With PET-OMat-S (machine-learned potential), we obtain for MnCr2TaO8 [#65] (remark: not the ground state) a mean atomic volume of 10.7 A^3/atom.
Calculations on Fe6MnCo2 [#148] with PET-OMat-S (machine-learned potential) yield a mean atomic volume of 11.5 A^3/atom.
With SCAN+rVV10, we obtain for SrRhO6At [#149] a mean atomic volume of 14.7 A^3/atom.
Calculations on SnSi3C2Ge2 [Fmm2] with MACE-MPA-0 (machine-learned potential) (remark: doubtful: it relaxed to a cell whose proportions differ from the given one's by over 8%) yield a mean atomic volume of 16.6 A^3/atom.
With HSE06, we obtain for Y3CuAg2 [#123] a mean atomic volume of 23.3 A^3/atom.
Calculations on Cs2BaCd2O4 [#12] with LDA yield a mean atomic volume of 21.0 A^3/atom.
Calculations on Au2Ag7 [P-31m] with PBEsol yield a mean atomic volume of 16.7 A^3/atom.
With PBEsol, we obtain for BaCuSe2 [P4/nmm] a mean atomic volume of 24.4 A^3/atom.
With PBEsol, we obtain for Ba2HgP2 [#36] a mean atomic volume of 29.3 A^3/atom.
Calculations on Nb6Ru7 [#166] with r2SCAN yield a mean atomic volume of 15.8 A^3/atom.
Calculations on EuAuZn2Ge [#42] with PBEsol yield a mean atomic volume of 19.2 A^3/atom.
Calculations on K3ScH6 [C2/m] with PBEsol yield a mean atomic volume of 17.6 A^3/atom.